## *NH2 → *NH + *H over Rh(100)
RPBE//rev-vdW-DF2 results
remark: not checked against measurements
reaction energy for separately adsorbed reactants and products: -0.01 eV

## reaction Si3H8* → SiH3SiHSiH3* + H* on Ni-terminated δ-Ni2Si(100) (axes b < a < c) precovered with 2.9 PF3 per nm², A = 1.05 nm²
optB88-vdW//rev-vdW-DF2 results
remark: not checked against measurements; the layer rearranges into a higher form than its reference, and a lower one may exist; an adsorbate has partly split; it may split as it lands
reaction energy for separately adsorbed reactants and products: -0.14 eV

## the reaction OH* → H* + O* on Si-terminated IrSi(011) (axes b < a < c) precovered with 15.3 Si per nm², 1.57 nm² cell
rev-vdW-DF2 results
remark: not checked against measurements; the surface itself rearranges; the layer is metastable
reaction energy for separately adsorbed reactants and products: -0.87 eV

## the reaction Si2Cl6* → SiCl2SiCl3* + Cl* on Co/Si-terminated CoSi2(110)
RPBE//rev-vdW-DF2 results
remark: not checked against measurements
reaction energy for separately adsorbed reactants and products: -0.83 eV

## Si(110), with one H on each top Si atom, etch step (*Si)(*SiH)2Si• + SF4(g) → (*Si)(*SiH)2SiF + SF3(g) (the dangling bond taking F from SF4), 1.25 nm² cell
HSE06-D3(BJ)//r2SCAN+rVV10 with a CCSD(T) cluster correction results
remark: not checked against measurements; a structure isn't fully relaxed
E(separated products) − E(separated reactants): -1.69 eV

## Al(CH2CHCH2)(C2H5)2* dissociation to Al(CH2CHCH2)(C2H5)* + C2H5* on Ni2Al3(10-11)-Al
optB88-vdW//rev-vdW-DF2 results
remark: this method puts whole depositions too far uphill
reaction energy for separately adsorbed reactants and products: -0.53 eV

## Ge(110), with one F on each top Ge atom, etch step (*Ge)(*GeF)GeF2 + F(g) → (*GeF)GeF3 + *Ge• (F• breaking the Ge-Ge back bond; once the site has reacted with 1 F2), 1.36 nm² cell
r2SCAN+rVV10 results
remark: not checked against measurements
E(product) − E(separated reactants): -3.50 eV
E_rxn at the lowest-energy site found, separated reactants → product: -3.64 eV

## reaction Hf(CH3O)(MeCp)2(CH3)(NH2)* + H* → Hf(CH3O)(MeCp)2(NH2)* + CH4* on Hf/N-terminated HfN(100)
RPBE//rev-vdW-DF2 results
remark: this method puts whole depositions too far uphill
reaction energy for separately adsorbed reactants and products: -0.62 eV

## decomposition of Si3H8* to SiH3SiHSiH3* + H* on Co/Si-terminated CoSi(100) preloaded with 1.9 (Cp)/nm², A = 1.56 nm²
RPBE//rev-vdW-DF2 results
remark: not checked against measurements; an adsorbate has partly split; an adsorbed state may be short-lived; it may split as it lands
reaction energy for separately adsorbed reactants and products: -0.53 eV

## amorphous Al2O3 slab with an areal density of 7.2 OH per nm², etch step *Al + *OH + HF(g) → *Al-F + H2O(g) (HF turning OH into H2O), cell area 1.11 nm²
HSE06-D3(BJ)//r2SCAN+rVV10 results
remark: not checked against measurements; one patch of a glass that a learned potential made; the surface is metastable, as it has a lower form
overall reaction energy at the most favorable site found, separated reactants to separated products: -0.68 eV

## splitting of chemisorbed CH3C(CH)O into adsorbed CH3CCH and an oxygen adatom on Al-terminated NiAl(100)
r2SCAN+rVV10//rev-vdW-DF2 results
remark: not checked against measurements
reaction energy for separately adsorbed reactants and products: -0.64 eV

## reaction H2O* + O* → 2 OH* on Si/Ti-terminated C54-TiSi2(131) (axes a < b < c)
RPBE//rev-vdW-DF2 results
remark: not checked against measurements
reaction energy for separately adsorbed reactants and products: -0.13 eV

## hydroxylated (0001) surface of hexagonal La2O3 with 10.0 OH groups per nm², reaction O-H* + WF6 → O-WF5* + HF (first ligand exchange), surface supercell of 1.20 nm²
HSE06-D3(BJ)//r2SCAN+rVV10 results
remark: not checked against measurements; other bonds change too
energy of reaction between isolated reactants and isolated products: -2.62 eV
reaction energy ΔE, separated reactants → adsorbed products (before desorption): -3.20 eV
E_des of the gaseous product: 0.58 eV

## *CF2C(O)O → *CFC(O)O + *F over Ir(100)
RPBE//rev-vdW-DF2 results
remark: not checked against measurements
reaction energy for separately adsorbed reactants and products: -0.67 eV

## reaction Ti(CH3)Cp2* → TiCp2* + CH3* on Si-terminated TiSi(210) (axes b < c < a)
r2SCAN+rVV10//rev-vdW-DF2 results
remark: this method puts whole depositions too far uphill; the surface itself rearranges
reaction energy for separately adsorbed reactants and products: -0.03 eV

## bare Ta(110), reaction OMe* → H2C=O* + H* (ligand's decomposition on a metal; following MeOH → OMe* + H), 1.23 nm² cell
rev-vdW-DF2//r2SCAN+rVV10 results
remark: not checked against measurements
ΔE_rxn: -0.22 eV
reaction energy to the product, at the best site found: -0.56 eV

## reaction AlF* → Al* + F* on Al-terminated D023-ZrAl3(110)
optB88-vdW//rev-vdW-DF2 results
remark: this method puts whole depositions too far uphill
reaction energy for separately adsorbed reactants and products: -0.28 eV

## SiI2(ads) → SiI(ads) + I(ads) on Ti5Si3(0001) with mixed Si/Ti termination
optB88-vdW//rev-vdW-DF2 results
remark: not checked against measurements; the program warned about an electronic state
reaction energy for separately adsorbed reactants and products: -0.91 eV

## HfSiO4 glass, reaction Hf-O + CH3OH → Hf-OCH3 + H-O of one molecule with one Hf-O bond, single typical site: bond length 2.02 Å, Hf under attack with 6 O neighbors, departing O with 3 Hf neighbors and angles to the bond of 113° and 147°
rev-vdW-DF2 on r2SCAN+rVV10 geometries results
remark: the same calculation in r2SCAN+rVV10 missed its lab check on reaction energies; a learned potential made the glass; other bonds change too; the search is unsure in glasses with a metal; the attacked bond doesn't fully break
ΔE_rxn (vs. free molecule + empty glass, negative = favourable): 0.71 eV

## InGaZnO4 glass, reaction Ga-O + NH3 → Ga-NH2 + H-O of one molecule with one Ga-O bond, for one 2 Å Ga–O bond chosen for a low-energy transition state, attacked Ga bonded to 5 O, leaving O bonded to 2 Ga and 2 In at 93°, 100° and 121° to that bond
r2SCAN+rVV10 results
remark: this method missed its lab check on reaction energies; a learned potential made the glass; other bonds change too; the search is unsure in glasses with a metal; the attacked bond doesn't fully break
ΔE_rxn (vs. free molecule + empty glass, negative = favourable): 0.12 eV

## SiCl4(ads) → SiCl3(ads) + Cl(ads) on Si-terminated Mo3Si(110) at an Cl precoverage of 4.4 nm⁻², A = 1.35 nm²
rev-vdW-DF2 results
remark: not checked against measurements
reaction energy for separately adsorbed reactants and products: -1.33 eV

## reaction AlH(N(CH3)2)2* → Al(N(CH3)2)2* + H* on Al/Cu-terminated θ-CuAl2(101)
r2SCAN+rVV10//rev-vdW-DF2 results
remark: this method puts whole depositions too far uphill
reaction energy for separately adsorbed reactants and products: 0.07 eV

## TiO2 glass, reaction Ti-O + HCl → Ti-Cl + H-O of one molecule with one Ti-O bond, single typical site: bond length 2.03 Å, Ti under attack with 6 O neighbors, departing O with 3 Ti neighbors and angles to the bond of 107° and 118°
r2SCAN on r2SCAN+rVV10 geometries results
remark: the same calculation in r2SCAN+rVV10 missed its lab check on reaction energies; a learned potential made the glass; other bonds change too; the search is unsure in glasses with a metal; the molecule splits at another bond first
ΔE_rxn (vs. free molecule + empty glass, negative = favourable): 1.62 eV

## otherwise adsorbate-free GaAs(110) surface, reaction Cl* + H* → HCl(g) (recombinative desorption) at two top atoms that face each other across a trough (Ga-Cl and As-H), surface supercell of 1.35 nm²
HSE06-D3(BJ)//r2SCAN+rVV10 results
remark: not checked against measurements
reaction energy ΔE_r to the isolated products: 1.11 eV